Computed values

Formula & Symmetry & System & Theory & Result & expt. \\
\hline
MgMn₂N₂ & No. 12 & - & r2SCAN & E_form -0.70 eV/atom & - \\
HfN₃Ti₂ & No. 71 & - & r2SCAN & E_form -1.90 eV/atom & - \\
polar orthorhombic zirconia & - & - & r2SCAN & density ρ 5.99 g/cm³; ΔE vs. competing phases 17 meV per atom; cohesive energy (E_coh) 7.52 eV/atom & ZrO2 (P21/c): cohesive energy = 7.59 eV per atom (atomization enthalpy at 298 K, from measured heats, thermochemical cycle); ZrO2 (α, monoclinic, P21/c): density = 5.68 g/cm³ (293 K) \\
gold(I) chloride & No. 141 & - & rev-vdW-DF2 & density ρ 7.68 g/cm³; ΔE vs. competing phases 10 meV per atom & density = 7.8 g/cm³ (293 K, pycnometry) \\
Sc3TlN & Pm-3m & - & anisotropic Eliashberg theory in PBEsol & T_c (aniso. Eliashberg) 0.0 K & - \\
O₄SnTi & No. 119 & - & r2SCAN+rVV10 & V/N 12.5 Å3/atom & - \\
F₆FeNi & No. 2 & - & r2SCAN+U & bulk elastic modulus 39 GPa & - \\
LiNaO₄U & No. 62 & - & r2SCAN & static ε_r 11.9 & - \\
BaBiCuS3 & P21/m & - & HSE06 & theoretical bandgap 1.84 eV & - \\
BiBr₆Cs₂Li & No. 164 & - & r2SCAN+rVV10 & net spin moment 0.00 μB/atom & - \\
Cs2TiCl6 & Fm-3m & gap: G0W0 & the Bethe-Salpeter equation (on r2SCAN's bands) & Bethe-Salpeter binding energy E_b of the first singlet exciton 1.914 eV; splitting between the lowest singlet exciton and the first bright exciton 413 meV; total oscillator strength of the lowest bright exciton 0.68 per nm³; lowest bright exciton oscillator strength for optimally polarised light 0.7 per nm³; exciton singlet–triplet splitting 179.4 meV & - \\
Ge₃Mo₅ & No. 140 & - & r2SCAN, from the Fermi surface & average plasma frequency 3.16 eV & - \\